{"compound": "Mo on the Al site at the Σ11 (113)[11̄0] symmetric tilt GB in L1_2 Al₃Sc", "system": "segregant areal density 0.9 nm^-2", "method": "r²SCAN + Landauer transport", "remark": "this method missed its lab check on pure metals' clean boundaries; may not be converged", "ΔRA relative to the clean boundary [fΩ m²]": -0.080, "areal resistance [fΩ m²]": 1.66, "average electron reflection coefficient [%]": 48.7, "Landauer G/A [×10¹⁵ S/m²]": 0.2935}
{"compound": "Pb2ZrTiO6", "space_group": "R3m", "system": "Ir on Ti's site", "method": "DD-RSH-CAM", "lowest stable defect charge state [e]": -5}
{"compound": "gaseous S(OtBu)2", "system": "name: bis(tert-butoxo)sulfur", "method": "ωB97M-V//ωB97X-D3(BJ)", "S 3p character of the excess-electron orbital in the relaxed anion [%]": 56, "O 2p character of the excess-electron orbital in the relaxed anion [%]": 34, "C 2p character of the excess-electron orbital in the relaxed anion [%]": 4, "root-mean-square (RMS) radius of the orbital occupied by the extra electron in the geometry-optimized anion [Å]": 1.8}
{"compound": "monoclinic gallium oxide", "system": "Be_Ga, charge +1, spin 1, on the Ga site with 4 O at a mean 1.84 Å, about C1 symmetry, nucleus: O with 1 Be at 1.73 Å and 2 Ga at 1.93 to 2.13 Å, 2.67 Å from the atom with the most spin", "method": "HSE06 hybrid DFT", "remark": "a lower, rearranged state exists", "isotropic part of the ¹⁷O hyperfine tensor [MHz]": -33.0, "¹⁷O anisotropic HFCC A_aniso (A∥ = A_iso + 2A_aniso) [MHz]": -57.7, "e²qQ/h for ¹⁷O [MHz]": -10.1, "EFG asymmetry parameter η": 0.21, "Voronoi spin population of the atom [electrons]": 0.744, "PAW-sphere s spin population of the atom [electrons]": 0.014}
{"compound": "diamond cubic silicon", "space_group": "Fd3̄m", "system": "Liᵢ–Au_Si pair, charge 0, spin 1, about C3v symmetry, nucleus: Si with 4 Si at 2.33 to 2.36 Å, 3.8 Å from the atom with the most spin, mean of 3 alike", "method": "DD-PBE0 on HSE06 geometries", "remark": "the ground state is unsure; the isotropic part lacks core polarization", "isotropic hyperfine interaction with the ²⁹Si nucleus [MHz]": -6.94, "anisotropic HF interaction constant b for ²⁹Si (defined by A∥ = a + 2b) [MHz]": -1.72}
{"compound": "reaction Ru(cymene)(tmm)* → Ru(tmm)* + cymene* on Ru(0001) precovered with 1.9 tmm per nm²", "system": "1.59 nm² cell, cymene: p-cymene, tmm: trimethylenemethane", "method": "RPBE//rev-vdW-DF2", "remark": "DFT didn't follow the whole path", "transition-state energy relative to the gas-phase reactant [eV]": 2.56}
{"compound": "wet-etch reaction in which aqueous OH⁻ breaks the Ge-Ge bond of germanium modeled as a Ge(GeH₃)(OH)₂-GeH₃ cluster", "system": "without additional explicit water molecules, etchant 1 mol L⁻¹, associative route", "method": "r²SCAN-D4/SMD//B3LYP-D4", "remark": "this method missed its lab check; the change with temperature is unreliable; with so few waters the barrier may be far off; ωB97M-V's barriers for Ge and SiGe are far above those from measured etch rates", "log10 of the Eyring rate constant per bond (s⁻¹) at 80 °C and 1 M etchant": 6.5}
{"compound": "amorphous oxide of In and Ga in the atomic ratio 1:1", "system": "O atom (bonded to 2 In and 1 Ga at 1.80 to 2.16 Å), non-defective cell, melt-quench realization 5", "method": "r²SCAN with semicore states", "remark": "such values missed their lab check; a learned potential made the glass", "¹⁷O quadrupole coupling constant (C_Q) [MHz]": 5.31}
{"compound": "bilayer of GaSe-type GaInS2 (S-In-Ga-S from the bottom) on HfSe2 in AbC CbbC stacking", "system": "stacking order: bottom → top, anions: uppercase, in-plane lattices: strained to match", "method": "optB86b-vdW", "remark": "not checked against measurements", "dipole potential step (upper vacuum relative to lower vacuum) [mV]": 394.6}
{"compound": "monoclinic hafnium oxide", "system": "Sn_Hf–Ca_Hf pair, charge -1, spin 1/2, about C1 symmetry, nucleus: O with 1 Sn at 2.00 Å, 1 Hf at 2.09 Å, 1 O at 2.16 Å and 1 Ca at 2.44 Å, with the most spin", "method": "r²SCAN on HSE06 geometries", "remark": "this charge is never the stable one; in a test radical the isotropic part was over 25% off the all-electron value", "isotropic part of the ¹⁷O hyperfine tensor [MHz]": -71.2, "¹⁷O anisotropic HFCC A_aniso (A∥ = A_iso + 2A_aniso) [MHz]": -75.4}
{"compound": "reaction Si2Cl6* → 2 SiCl3* on Ni/Si-terminated NiSi(111) precovered with 1.9 acac per nm²", "system": "1.54 nm² cell, acac: acetylacetonate", "method": "harmonic transition-state theory on r²SCAN+rVV10//rev-vdW-DF2", "remark": "the same calculation in rev-vdW-DF2 missed its lab check on clean surfaces' barriers; DFT didn't follow the whole path; may be too fast, as any rise to the separated fragments isn't counted; further bonds break past the saddle", "log10 of the rate constant of the forward reaction in s⁻¹ at 200 °C": -1.9, "log10 of the rate constant of the forward reaction in s⁻¹ at 300 °C": 0.5, "log10 of the rate constant of the forward reaction in s⁻¹ at 400 °C": 2.2, "log10 γ (reaction probability per gas-phase collision with the surface, no blocking by the layer, 300 °C)": -11.0}
{"compound": "HZO", "space_group": "Pc", "system": "Sr_Hf–C_O pair, polar orthorhombic phase, Hf and Zr in alternate (001) planes, charge +1, spin 1/2, on the O site with 2 Hf and 2 Zr at a mean 2.19 Å, about C1 symmetry, nucleus: O with 1 C at 1.39 Å, 2 Hf at 2.18 to 2.34 Å and 1 Zr at 2.31 Å, 1.39 Å from the atom with the most spin", "method": "r²SCAN on HSE06 geometries", "remark": "this charge is never the stable one; in a test radical the isotropic part was over 25% off the all-electron value", "isotropic part of the ¹⁷O hyperfine tensor [MHz]": -19.1, "¹⁷O anisotropic HFCC A_aniso (A∥ = A_iso + 2A_aniso) [MHz]": -13.9}
{"compound": "C", "space_group": "Fd-3m", "system": "Co on C's site, charge -1, spin 1, about C3v symmetry, nucleus: C with 3 C at 1.51 to 1.52 Å and 1 Co at 1.76 Å, 1.76 Å from the atom with the most spin", "method": "HSE06 hybrid DFT", "smallest-magnitude principal value of the ¹³C hyperfine tensor [MHz]": -19.8, "¹³C hyperfine tensor eigenvalue with the second-largest absolute value [MHz]": -19.8, "¹³C hyperfine tensor eigenvalue with the largest absolute value [MHz]": -27.0, "core spin-polarisation contribution to the ¹³C Fermi contact term [MHz]": 4.89}
{"compound": "first-formed intermediate en route to Si-N bond rupture when H₃PO₄ attacks SiF₃-NHSiH₃ (a cluster representing silicon nitride) in water", "system": "no further explicit waters, etchant at 1 mol/L, associative path; at this point: adduct", "method": "B3LYP-D4/C-PCM", "length of the Si–N bond to the leaving group [Å]": 1.701, "length of the new Si-O bond [Å]": 1.917, "angle between the newly bound group and the leaving group at the reaction center [degrees]": 87}
{"compound": "Si₂Cl₆* → 2 SiCl₃* at the Si-terminated tetragonal MoSi₂(112) surface covered beforehand by 4.8 Br per square nanometre", "system": "A = 1.24 nm²", "method": "harmonic transition-state theory on rev-vdW-DF2", "remark": "this method missed its lab check on clean surfaces' barriers; the surface itself rearranges; the layer rearranges into a higher form than its reference, and a lower one may exist; the barrier may be too low, as DFT didn't follow the whole path; DFT didn't follow the whole path; may be too fast, as any rise to the separated fragments isn't counted", "log10 of the rate constant of the forward reaction in s⁻¹ at 200 °C": -11.2, "log10 of the rate constant of the forward reaction in s⁻¹ at 300 °C": -7.1, "log10 of the rate constant of the forward reaction in s⁻¹ at 400 °C": -4.2, "log10 γ (reaction probability per gas-phase collision with the surface, no blocking by the layer, 300 °C)": -21.1}
{"compound": "iridium interstitial in amorphous Hf₂Si₂O₅N₂", "system": "q = +1, average of the lowest-energy sites of the cells", "method": "r2SCAN meta-GGA", "remark": "this method missed its lab check; a learned potential made the glass", "nearest-neighbor distance of Ir [Å]": 2.05}
{"compound": "Ni₂Al₃", "space_group": "P3̄m1", "system": "vacancy-assisted iron migration, substituting for Ni, as a complex with a vacant Ni site", "method": "r2SCAN meta-GGA", "Q_Bader(Fe), lowest-energy state [e]": -2.99, "magnetic moment of the iron atom in the minimum-energy configuration [μ_B]": 1.51, "ΔV_rel (ground state) [Å³]": 0.2, "minimum Fe-Al distance in the ground state [Å]": 2.41, "minimum Fe-Ni distance in the ground state [Å]": 2.75}
{"compound": "a shorted capacitor of tetragonal (P4mm) KNbO3 (001) between Rh-ended RhAl(001) electrodes", "system": "16 cation planes thick, ending in NbO2 below and KO above, CsCl-type RhAl strained to fit the film, abrupt single-domain model, polarized toward the top interface, planes counted from the interface that the polarization points away from", "method": "r²SCAN+rVV10", "remark": "not checked against measurements; the electrode is strained by up to 5.6%", "cation–anion polar displacement along the film normal in cation plane 1 [Å]": 0.08, "cation–anion polar displacement along the film normal in cation plane 2 [Å]": 0.12, "cation–anion polar displacement along the film normal in cation plane 3 [Å]": 0.15, "cation–anion polar displacement along the film normal in cation plane 4 [Å]": 0.10, "cation–anion polar displacement along the film normal in cation plane 5 [Å]": 0.15, "cation–anion polar displacement along the film normal in cation plane 6 [Å]": 0.10}
{"compound": "rhodium", "space_group": "Fm3̄m", "system": "cleavage fracture on a (111) plane decorated with Pt_Rh substitutional defects, Pt coverage 4.0 atoms nm⁻² or 1 per 4 primitive 1×1 cells of the plane, no net cell charge, cut through a 2.19 Å interlayer gap, Pt embedded in the bulk before separation", "method": "r2SCAN meta-GGA", "remark": "r2SCAN probably overstates the clean faces' magnetism", "Bader charge on Pt [e]": -0.30, "shortest platinum-rhodium distance [Å]": 2.687}
{"compound": "a-Si₂N₂O with coverages of 1.7 nm⁻² for NH₂, 3.4 nm⁻² for OH and 3.4 nm⁻² for NH", "system": "etch step (*N)(*O)2Si(NH2) + HF(g) + HF(g) → (*N)(*O)2SiF + HF(g) + NH3(g) (HF replacing NH2, with a second HF as the proton's relay), 1.18 nm² slab cell, reaction at the Si with starting bonds of 1.63 and 1.64 Å to O and 1.71 and 1.72 Å to N, of which the 1.71 Å one is cleaved", "method": "r²SCAN+rVV10", "remark": "its edge-sharing tetrahedra may be unusually reactive; one patch of a glass that a learned potential made; one site of one small amorphous model; the surface is metastable, as it has a lower form", "length of the newly formed Si–F bond in the product [Å]": 1.59}
{"compound": "α-cristobalite SiO2(101) with 4.9 single silanols per nm²", "system": "C atom (in C4H10GaO3; bonded to 3 H and C) of the adsorbed product of the step O-GaEt2* + O3 → O-GaEt(CH2CH2-OOOH)* (earlier: GaEt3 binds at O-H and loses Et as C2H6), coverage 0.61 per nm²", "method": "r²SCAN+rVV10", "remark": "the product may have lower forms", "length of the C–H bond [Å]": 1.09, "C-C bond distance [Å]": 1.53, "vertical offset Δz from the highest non-H atom of the pre-adsorption surface [Å]": 2.9}
{"compound": "bilayer of GaSe-type Ga2SSe (S-Ga-Ga-Se from the bottom) on ZrS2 in AbC CaaC stacking", "system": "stacking order: bottom → top, anions: uppercase, in-plane lattices: strained to match", "method": "optB86b-vdW", "remark": "not checked against measurements", "dipole potential step (upper vacuum relative to lower vacuum) [mV]": 402.7}
{"compound": "non-centrosymmetric orthorhombic Pca21 ZrO₂ with Se on 6.25% of the anion positions", "system": "stress-free Zr₃₂O₆₀Se₄ supercell, uniform ferroelectric switching through the tetragonal phase", "method": "HSE06 on r²SCAN+rVV10 geometries", "remark": "not checked against measurements; the tetragonal structure is no minimum here, so the path may pass by others", "switching barrier Eb [meV per formula unit]": 169.5}
{"compound": "HfSiO₄-covered Si(001)", "system": "Hf atom (bonded to 5 O at 1.93 to 2.77 Å and 1 Si at 2.79 Å; 1.6 Å from the defect's centre; 1.7 Å into the amorphous HfSiO4 from the interface) at an O vacancy (charge 0; 0.4 Å into the amorphous HfSiO4 from the interface) in a stack", "method": "HSE06 hybrid DFT", "remark": "one small model of the interface", "ground-state Hf partial charge from intrinsic atomic orbitals [e]": 1.48}
{"compound": "net deposition reaction 3 Ni(CO)₄(gas) + Al(CH₃)₃(gas) = Ni₃Al(solid) + 12 CO(gas) + 3 CH₃(gas)", "method": "rev-vdW-DF2", "remark": "this method missed its lab check, putting depositions too far uphill", "electronic reaction energy ΔEr [eV]": 12.16, "reaction free energy ΔG(T = 200 °C, pi = 1 bar for each gas) [eV]": 4.23, "reaction free energy ΔG(T = 300 °C, pi = 1 bar for each gas) [eV]": 2.75, "reaction free energy ΔG(T = 400 °C, pi = 1 bar for each gas) [eV]": 1.29}
{"compound": "Ruddlesden-Popper Sr4Ti3O10 with 1 Pb for Sr in 2 formula units", "system": "stress-free, space group P1", "method": "r²SCAN+rVV10", "remark": "not checked against measurements", "O character of the VBM": 0.63, "Pb character of the VBM": 0.32, "Ti character of the CBM": 0.95}
{"compound": "zinc-blende gallium arsenide", "space_group": "F4̄3m", "system": "Mnᵢ, most stable configuration on the diffusion path", "method": "DFT (PBEsol)", "remark": "a rival form or path lies close; the same calculation in r2SCAN missed its lab check", "charge-state +1 relaxation volume, Fermi level pinned to the valence band edge [Å³]": 13.8, "charge-state +1 relaxation volume, Fermi level pinned to the conduction band edge [Å³]": 30.9}
{"compound": "gaseous GaH(NH2)2", "system": "name: diamidohydridogallium", "method": "binary-encounter-Bethe (BEB) theory on G0W0 levels//ωB97X-D3(BJ)", "remark": "this method missed its lab check", "peak value of the total electron ionisation cross-section Q_ion [Å²]": 9.12}
{"compound": "amorphous HfO2 on amorphous InGa3Zn2O8", "system": "Hf atom (bonded to 6 O at 2.04 to 2.21 Å; 4.6 Å from the defect's centre; 0.1 Å into the amorphous InGa3Zn2O8 from the interface) at an O vacancy with added N (charge +5; 0.3 Å into the amorphous InGa3Zn2O8 from the interface) in a stack", "method": "HSE06 ΔSCF", "remark": "atoms' shifts narrowly missed their lab check; one small model of the interface; includes a wider rearrangement of the stack; atoms move off their sites; the frozen core made Hf's shifts 21% too large in test molecules; includes this model's interface dipole", "Hf 4f core-electron binding energy shift (ΔCEBE), zeroed at the interior average of the amorphous HfO₂ film without the defect [eV]": 0.69}
{"compound": "low-density amorphous structure of InGaZnO₄ at 5.24 grams per cubic centimetre", "system": "nearest metal to an H on metal at an O vacancy holding two H (charge 0)", "method": "LAK on r²SCAN geometries", "remark": "such values missed their lab check; a learned potential made the glass; most sites include a lasting rearrangement of the glass", "site-averaged magnitude of the ⁶⁷Zn NMR quadrupolar coupling C_Q (6 such Zn sites) [MHz]": 24.8, "lowest absolute value of C_Q(⁶⁷Zn) across 6 Zn-occupied sites [MHz]": 15.4, "unsigned ⁶⁷Zn QCC (C_Q), max. over 6 Zn sites [MHz]": 34.5, "1σ dispersion in the magnitude of C_Q (e²qQ/h) for ⁶⁷Zn over 6 zinc sites [MHz]": 7.9}
{"compound": "interstitial Pt atom in amorphous hydrogenated silicon nitride, a-SiN:H, containing 20 at.% H", "system": "net charge -1, Fermi energy at midgap, cell average over ground-state sites", "method": "r2SCAN meta-GGA", "remark": "not checked against measurements; the glass is a bond-switching model; the glass settled further in some cells; charge or spin leaves the guest in some cells", "solution energy referenced to bulk Pt [eV]": 1.12, "E_sol (ref. free Pt atom) [eV]": -4.55}
{"compound": "bare (100)-oriented TiN surface", "system": "one impact of a neutral 25 eV F atom, incident along the normal, aimed at a point 0.1 Å from the highest Ti atom, on a line that passes 0.10 Å from Ti 0.2 Å below the top and 0.10 Å from N 2.2 Å below the top, slab at 0 K", "method": "r²SCAN molecular dynamics", "remark": "not checked against measurements; one trajectory, not a mean", "F kinetic energy after reflection [eV]": 6.71, "E_f/Ei of the scattered F [%]": 26.8, "polar emission angle of reflected fluorine, measured from the target normal [degrees]": 16, "angle between the incoming and outgoing velocity vectors of the reflected fluorine [degrees]": 164}